{"formula": "the reaction Si3H8* → SiH3SiH2SiH2* + H* on Si-terminated MnP-type RhSi(011) (axes b < a < c)", "xc": "RPBE//rev-vdW-DF2", "remark": "it probably has a faster way to split", "energy of the transition state relative to the gas-phase reactant [eV]": 0.18}
{"formula": "the reaction Ru(acac)2(CO)2* → Ru(acac)2(CO)* + CO* on Ru(10-15) precovered with 5.9 O per nm²", "case": "1.69 nm² cell, acac: acetylacetonate", "xc": "r2SCAN+rVV10//rev-vdW-DF2", "remark": "the same calculation in rev-vdW-DF2 missed its lab check on clean surfaces' barriers; the layer rearranges into a higher form than its reference, and a lower one may exist; the search may have missed a lower arrangement of the layer; any barrier to entering the layer is left out", "energy of the transition state relative to the gas-phase reactant [eV]": -2.47}
{"formula": "RhF6* dissociation to RhF5* and F* on the Al/Rh-terminated RhAl(110) surface with 15.8 preadsorbed Rh atoms per nm²", "case": "surface cell area 1.01 nm²", "xc": "optB88-vdW//rev-vdW-DF2", "remark": "the same calculation in rev-vdW-DF2 missed its lab check on clean surfaces' barriers; the surface itself rearranges", "energy of the transition state relative to the gas-phase reactant [eV]": -4.18}
{"formula": "reaction Si2Cl6* → 2 SiCl3* on Co/Si-terminated CoSi(100) precovered with 20.5 Co per nm²", "case": "surface cell area 1.17 nm²", "xc": "rev-vdW-DF2", "remark": "this method missed its lab check on clean surfaces' barriers; the path may rise further; only an estimate, as no saddle converged; further bonds break past the saddle", "energy of the transition state relative to the gas-phase reactant [eV]": -0.93}
{"formula": "ligand elimination from Al(N(CH3)2)3* to Al(N(CH3)2)2* + N(CH3)2* on the PF3-covered (3.7 per nm²) Al/Ni-terminated (110) face of NiAl", "case": "surface cell area 1.64 nm²", "xc": "RPBE//rev-vdW-DF2", "energy of the transition state relative to the gas-phase reactant [eV]": 2.96, "energy of the transition state less that on the clean surface, both relative to the gas [eV]": 3.07}
{"formula": "reaction Ir(hfac)(CO)2* → Ir(CF3C(O)CC(CF3)O)(CO)2* + H* on Ir(111) precovered with 5.6 NH per nm²", "case": "1.61 nm² cell, hfac: hexafluoroacetylacetonate", "xc": "RPBE//rev-vdW-DF2", "remark": "the layer has a lower arrangement that the search missed; the barrier may be too high, as the path starts above the reactants' lowest state; counts from the reactant's rearranged layer; the top may be too high, as its layer is in a higher form than the reactant's; the search may have missed a lower arrangement of the layer", "energy of the transition state relative to the gas-phase reactant [eV]": 2.29, "energy of the transition state less that on the clean surface, both relative to the gas [eV]": 1.36}
{"formula": "reaction Rh(acac)(cod)* → Rh(CH3C(O)CHC(CH2)O)(cod)* + H* on Rh(111) precovered with 7.6 O per nm²", "case": "1.57 nm² cell, acac: acetylacetonate, cod: 1,5-cyclooctadiene", "xc": "RPBE//rev-vdW-DF2", "remark": "the layer has a lower arrangement that the search missed; the layer rearranges into a higher form than its reference, and a lower one may exist; the search may have missed a lower arrangement of the layer; any barrier to entering the layer is left out", "energy of the transition state relative to the gas-phase reactant [eV]": 2.89}
{"formula": "loss of one F atom from adsorbed MoO2F2 to the Mo(110) surface, leaving MoO2F* and F*, at a fluorine precoverage of 10.7 atoms per nm²", "case": "surface cell area 1.12 nm²", "xc": "RPBE//rev-vdW-DF2", "remark": "the layer has a lower arrangement that the search missed; the saddle has no imaginary mode on a rigid slab; the layer rearranges into a higher form than its reference, and a lower one may exist; an earlier saddle may be higher", "energy of the transition state relative to the gas-phase reactant [eV]": -1.05, "energy of the transition state less that on the clean surface, both relative to the gas [eV]": 0.98}
{"formula": "the reaction Co(tmeda)Cl2* → Co(CH3N(CH3)CH2CHN(CH3)CH3)Cl2* + H* on Si-terminated CoSi2(111) precovered with 6.1 Co per nm²", "case": "1.49 nm² cell, tmeda: tetramethylethylenediamine", "xc": "RPBE//rev-vdW-DF2", "remark": "the barrier may be too high, as the path starts above the reactants' lowest state", "energy of the transition state relative to the gas-phase reactant [eV]": 1.20}
{"formula": "reaction TiCpCl3* → Ti(cyclo[CCHCHCHCH])Cl3* + H* on Al-terminated γ-TiAl(110) precovered with 6.6 H per nm²", "case": "surface cell area 1.37 nm²", "xc": "rev-vdW-DF2", "remark": "this method missed its lab check on clean surfaces' barriers; the layer has a lower arrangement that the search missed; counts from the reactant's rearranged layer; the top may be too high, as its layer is in a higher form than the reactant's", "energy of the transition state relative to the gas-phase reactant [eV]": -0.47}
{"formula": "reaction MoH2Cp2* → MoH2(cyclo[CCHCHCHCH])(Cp)* + H* on Si-terminated tetragonal MoSi2(112) precovered with 4.8 I per nm²", "case": "surface cell area 1.65 nm²", "xc": "optB88-vdW//rev-vdW-DF2", "remark": "the same calculation in rev-vdW-DF2 missed its lab check on clean surfaces' barriers; the surface itself rearranges; the layer rearranges into a higher form than its reference, and a lower one may exist; any barrier to entering the layer is left out", "energy of the transition state relative to the gas-phase reactant [eV]": 0.10}
{"formula": "the reaction Pt(CH3)2(CO)2* → Pt(CH3)2(CO)* + CO* on Si-terminated PtSi(011) (axes b < a < c) precovered with 17.7 Pt per nm²", "case": "1.58 nm² cell", "xc": "r2SCAN+rVV10//rev-vdW-DF2", "remark": "the same calculation in rev-vdW-DF2 missed its lab check on clean surfaces' barriers", "energy of the transition state relative to the gas-phase reactant [eV]": -2.67}
{"formula": "elementary step SiH2Cl2* → SiHCl2* + H* on the Si-terminated (111) surface of NiSi2 at a preadsorbed Si coverage of 15.6 nm⁻²", "case": "surface cell area 1.15 nm²", "xc": "RPBE//rev-vdW-DF2", "energy of the transition state relative to the gas-phase reactant [eV]": 1.16, "energy of the transition state less that on the clean surface, both relative to the gas [eV]": 0.38}
{"formula": "bond cleavage in SiHCl3* giving SiHCl2* + Cl* on Si-terminated C54-TiSi2(111) after preadsorption of 13.2 F atoms nm⁻²", "case": "surface cell area 1.36 nm²", "xc": "optB88-vdW//rev-vdW-DF2", "remark": "the same calculation in rev-vdW-DF2 missed its lab check on clean surfaces' barriers; the surface itself rearranges; counts from the reactant's rearranged layer; the search may have missed a lower arrangement of the layer; may include a further rebuilding of the surface; the layer is metastable; further bonds break past the saddle", "energy of the transition state relative to the gas-phase reactant [eV]": 2.09, "energy of the transition state less that on the clean surface, both relative to the gas [eV]": 1.87}
{"formula": "reaction SiH3N(CH3)2* → N(CH3)2* + SiH3* on Ru/Si-terminated CsCl-type RuSi(110) precovered with 12.3 F per nm²", "case": "surface cell area 0.97 nm²", "xc": "RPBE//rev-vdW-DF2", "remark": "the layer has a lower arrangement that the search missed; the surface itself rearranges; counts from the reactant's rearranged layer; the top may be too high, as its layer is in a higher form than the reactant's; may include a further rebuilding of the surface; only an estimate, as no saddle converged", "energy of the transition state relative to the gas-phase reactant [eV]": 6.70, "energy of the transition state less that on the clean surface, both relative to the gas [eV]": 6.48}
{"formula": "the reaction AlI* → Al* + I* on Al/Co-terminated CoAl(110) precovered with 6.6 O per nm²", "case": "0.91 nm² cell", "xc": "rev-vdW-DF2", "remark": "this method missed its lab check on clean surfaces' barriers; any barrier to entering the layer is left out", "energy of the transition state relative to the gas-phase reactant [eV]": -2.98}